Computed values

formula; space group; system; functional; remark; result
SiH2Cl2 adsorbed on hydroxylated monoclinic ZrO2(001), with 7.5 bridging OH per nm²; -; coverage 0.93 per nm², intact; RPBE-D3//r2SCAN+rVV10; "not checked against measurements; partly dissociated, with a bond stretched by over 18%"; adsorption energy, negative when adsorption is favourable -1.37 eV
α-quartz germanium(IV) oxide; -; N_O-N_O associate, in its lowest form at each charge; DD-r2SCAN; not checked against measurements; "relaxation volume ΔV_rel of the 0 charge state -20.4 Å3; formation energy sensitivity to equibiaxial tensile strain in the (001) plane for the defect with charge 0, ∂E_form/∂ε 104 meV/%; strain sensitivity of the defect formation energy under [100] uniaxial tensile stress, signed minimum over orientations (q = 0) -31 meV/%; maximum ∂E_form/∂ε over orientations, uniaxial tension along [100] with lateral relaxation, charge state 0 113 meV/%"
α-aluminum(III) oxide; R-3c, No. 167; V_O-Ca_Al associate, charge +2, spin 1/2, about C1 symmetry, nucleus: O with 4 Al at 1.86 to 2.00 Å, 2.61 Å from the atom with the most spin; HSE06; -; "oxygen-17 hyperfine interaction tensor eigenvalue closest to zero 2.92 MHz; intermediate-magnitude principal value of the ¹⁷O hyperfine tensor 2.96 MHz; ¹⁷O A-tensor eigenvalue of largest magnitude -12.5 MHz; core-polarisation term of the isotropic ¹⁷O HFCC 3.94 MHz"
(111) surface of germanium with every outermost atom terminated by a single hydrogen atom; -; "etch step (*Ge)GeF3 + HF(g) + H2O(g) → *GeH + GeF4(g) + H2O(g) (HF breaking the last Ge-Ge back bond, with H2O as the proton's relay; once the site has reacted with 2 HF), 1.25 nm² cell"; r2SCAN+rVV10; "this method missed its lab check on barriers; a barrierless path may exist; a lower path may exist; other bonds change too"; "activation energy Ea with respect to the adsorbed reactant state 1.96 eV; barrier height relative to the separated reactants 0.93 eV"
β-Si3N4; P63/m; C on N's site next to interstitial H, on the N site with 3 Si neighbours at a mean 1.74 Å, net spin 1 μB at charge -1 and 0 μB at charge -2, in a metastable form at charge -2; DD-r2SCAN; "one charge is never the lowest (negative U); the pair isn't bound at some charges; such values missed their lab check"; "Franck–Condon relaxation energy in charge state -1 after a vertical transition from charge state -2 2.02 eV; SHR in charge state -1, from the geometry of charge state -2 40; effective vibrational quantum ħΩ at charge -1 along the generalized coordinate Q between charge states -1 and -2 47 meV; Franck–Condon relaxation energy in charge state -2 after a vertical transition from charge state -1 1.52 eV; SHR in charge state -2, from the geometry of charge state -1 27; effective vibrational quantum ħΩ at charge -2 along the generalized coordinate Q between charge states -1 and -2 53 meV"
an O vacancy with added 2 F near the interface of amorphous HfO2 on amorphous InGaZnO4; -; 2.0 Å into the amorphous InGaZnO4 from interface 2; HISS; "one site in one model; a metastable level in HSE06; the defect moves or rebonds away from this site; involves a charge at which the stack's own anions bond to each other; the same calculation in HSE06 missed its lab check"; +2/+1 CTL referenced to the VBM of amorphous InGaZnO4 2.43 eV
a-InGaZnO (In:Ga:Zn = 3:2:1); -; O atom (bonded to 1 In and 2 Ga at 1.84 to 2.07 Å), defect-free, quenched sample 8; LAK on r2SCAN geometries; "such values missed their lab check; a learned potential made the glass"; ¹⁷O C_Q 4.52 MHz
GeSe in the amorphous state; -; one N2 molecule; rev-vdW-DF2 on r2SCAN+rVV10 geometries; "not checked against measurements; a learned potential made the glass"; dissolution energy at the most favourable site (referenced to the free gas, negative for binding, 5-cell median) 0.24 eV
orthorhombic ZnMgO2; Pmc21, No. 26; Na_Mg defect, an ordered alloy, with the pure elements as reservoirs; r2SCAN with HSE06 band edges; not checked against measurements; "defect formation energy at mid-gap 3.96 eV; thermodynamically stable charge state at EF = E_VBM + Eg/2 -1 e"
HCOOH* → CHOH* + O* on Mo(321) precovered with 2.7 CH2CHCH2/nm²; -; 1.11 nm² cell; harmonic transition-state theory on rev-vdW-DF2; "this method missed its lab check on clean surfaces' barriers; any barrier to entering the layer is left out"; base-10 logarithm of the reaction probability per incident gas molecule at 300 °C, if not blocked by the layer 0.0
quartz (silicon(IV) oxide); P3221, No. 154; H_i-Sn_Si associate, in its lowest form at each charge; r2SCAN; not checked against measurements; (0/1-) CTL above the VBM 3.57 eV
a shorted capacitor of wurtzite ZnO (0001) between Ti-ended TiN(111) electrodes; -; 8 cation planes thick, rock-salt TiN strained to fit the film, single domain; PBEsol with a finer k-mesh on r2SCAN+rVV10 geometries; "the same calculation in r2SCAN+rVV10 missed its lab check; an interface reacted; sensitive to the k-mesh; carriers spilled into the film in r2SCAN+rVV10, so barriers and fields reflect a pinned band edge, not the interface; includes any change in the interface's bonding"; change in the interfacial barrier EC − EF on ferroelectric switching (P away from minus toward the electrode) -0.56 eV
clean (001) facet of m-WO3; -; etch step F2(g) → F (on 1 O) + F (on 1 W) (F2 breaking its F-F bond), 1.08 nm² cell; ωB97M-V//r2SCAN+rVV10; not checked against measurements; "binding energy of the reactant on the surface before reaction (negative if bound) -0.19 eV; ΔE_rxn (separated reactants → product) -1.30 eV"
V_O + S near the interface of a-Al2O3 on a-InGaZnO4; -; 0.4 Å into the amorphous Al2O3 from interface 2; HISS; "one site in one model; includes a wider rearrangement of the stack; a lower state of another sort isn't counted; an unsure charge correction; a lower structure may be missing; not checked against measurements"; binding energy Eb referenced to an isolated S atom, positive for a bound state, for the Fermi level at the conduction band minimum of amorphous InGaZnO4 3.54 eV
HfO2; Pca21; Ta on Hf's site next to Y on Hf's site, charge +1, spin 1/2, about C1 symmetry, nucleus: Hf with 7 O at 2.05 to 2.21 Å, 2.15 Å from the atom with the most spin; HSE06; "the electron may be partly the host's own; the isotropic part lacks core polarization"; "¹⁷⁷Hf isotropic hyperfine parameter a_iso -20.8 MHz; ¹⁷⁷Hf dipolar HFC A_dip (A∥ = A_iso + 2A_dip) 0.70 MHz"
OH-terminated anatase TiO2(001) (4.7 terminal OH nm⁻²); -; "surface O atom (bonded to Ti, and to Si of the adsorbate; accepting an H bond from O; 0.1 Å above the adsorbate-free surface's top heavy atom) beside the adsorbed product of the step O-H* + SiH3(NiPr2) → O-SiH3* + HNiPr2, coverage 0.78 per nm²"; r2SCAN+rVV10; "the real surface's full reconstruction is left out; the product may have lower forms"; "bond length d(O-Ti) 1.84 Å; d(O–Si_ads) 1.66 Å; r(H···A) as hydrogen-bond acceptor from O–H 1.64 Å"